We ran PET-OMat-S (machine-learned potential) on tetragonal Ta₃Mo₂Fe [No. 123] and found that its G_VRH is 69.84 GPa, its VRH-averaged elastic modulus E is 189.1 GPa, its elastic constant C11 is 337.1 GPa, its elastic constant C12 is 156.6 GPa, its elastic constant C13 is 146.5 GPa and its elastic constant C33 is 368.7 GPa. When an In dopant on an Al site in tetragonal ZnAl₂Te₄ (zinc aluminum telluride) [No. 111] (1 of 8 replaced) is calculated with DD-r2SCANH, the computed largest energy gap near the Fermi level is 2.311 eV and the computed energy gap between occupied and unoccupied states is 2.311 eV. When Bi substituting for Te in RhGeTe [Pbca] (1 in 8) is calculated with DFT (r2SCAN), the computed energy gap between occupied and unoccupied states is 0.000 eV. We ran DFT (r2SCAN) on orthorhombic Mo₂N (dimolybdenum nitride) [No. 59] and found that its computed bandgap is 0.0 eV. Measurements on Mo2N (phase not stated) find a band gap of 0 eV (a metal, no gap). We ran TM on the (010) facet of monoclinic Cd₄HgSeTe₄ [No. 8] (4.5 Å thick layer) and found that its IP is 5.4 eV. We ran DFT (r2SCAN) on the (100) surface of Ta2NbGe2 [P4/mbm] (6.8 Å film) and found that its nearest-neighbor distance averaged over all atoms is 2.617 Å, its film thickness (nucleus to nucleus) is 5.504 Å and its shortest nearest-neighbor distance is 2.589 Å. When rhombohedral YI₃ (yttrium(III) iodide) [No. 148] is calculated with HSE06+D3, the computed lowest direct band-gap energy E_dir is 4.078 eV. When the (10-10) facet of rhombohedral Rb₃Na₂AuSb₂ [No. 166] (8.3 Å thick layer) is calculated with r2SCAN+D4, the surface formation energy is 0.5 J/m^2. When Cd2HgSeTe2 [P3m1] is calculated with hybrid DFT (HSE06), the computed largest energy gap near the Fermi level is 0.381 eV and the computed energy gap between occupied and unoccupied states is 0.381 eV. We ran PET-MAD-S 1.6 (machine-learned potential) on Y2Pt3ZnCd2 [Cm] and found that its volume is 20 Å³/atom. We ran DFT (r2SCAN) on the (010) facet of monoclinic Sc₆As₅Se [No. 12] (17.2 Å thick layer) and found that its density of states within about 0.2 eV of the Fermi energy is 0.272 states/eV per atom. When MgCd4Se2Te3 [R3m] is calculated with hybrid DFT (HSE06), the E_form is -0.7 eV/atom. When the (110) facet of orthorhombic Zr₂Co₂Sn [No. 65] (3.7 Å thick layer) is calculated with DFT (r2SCAN), the work function is 3.4 eV. We ran PET-OMat-S+D3(BJ) (machine-learned potential) on the (110) facet of chalcopyrite zinc tin nitride [No. 122] (8.4 Å thick layer) and found that its surface formation energy is 1.8 J/m^2. When Fe substituting for Ru (site 3 of 6) in Ru6NiCu2Al5 [P4mm] (16.7% Fe) is calculated with LAK (remark: doubtful: the cells may be in different spin or electronic states, so their differences needn't come from the stated change), the density of states within about 0.4 eV of the Fermi energy is 0.629 states/eV per atom and the net μ_spin per cell is 5.739 Bohr magnetons. We ran r2SCAN+D3(BJ) on a sheet of BaRh2F12 [P-1] (2 layers) and found that its IP is 8.9 eV. We ran vdW-DF-cx on Ag substituting for Ta in Ta2AlC MAX phase [P63/mmc] (1 in 16) and found that its density of states within about 0.4 eV of the Fermi energy is 0.332 states/eV per atom. When cubic LiZrRhPb [No. 216] is calculated with hybrid DFT (HSE06), the computed bandgap is 1.6 eV. We ran DFT-PBEsol on the (11-20) surface of Ti2InS [R3m] (10.0 Å film) and found that its density of states within about 0.2 eV of the Fermi energy is 0.779 states/eV per atom. We ran hybrid DFT (HSE06) on tetragonal Ru₂CoNi₂Al₅ [No. 123] (remark: doubtful) and found that its density of states within about 0.2 eV of the Fermi energy is 0.277 states/eV per atom. We ran hybrid DFT (HSE06) on Ga4Sb3As [Amm2] (remark: doubtful: it includes the strain energy of another functional's geometry) and found that its formation energy referenced to the P42/mnm phases of GaAs and GaSb is 23.32 meV per atom. We ran hybrid DFT (HSE06) on a slab cut parallel to the (11-20) plane of LaRhGe (film thickness ~8 Å, plane indexed on the ordered lattice, Sn replacing the outermost Ge atoms) and found that its work function is 4.1 eV. When Ba2CaMg3 [P4/mmm] is calculated with DFT (r2SCAN), the length of lattice vector a is 4.248 Å and the c-axis length is 12.69 Å. We ran DFT (LDA) on a neutral missing S atom (site 2 of 5) in trigonal ordered Hf₀.₈Zr₀.₂S₂ [No. 164] (60 atoms/cell) (remark: doubtful: the moment doesn't fit the electron count, so bands are partly filled on this k-mesh) and found that its net μ_spin per cell is 0.942 Bohr magnetons and its maximum local spin moment is 0.116 Bohr magnetons.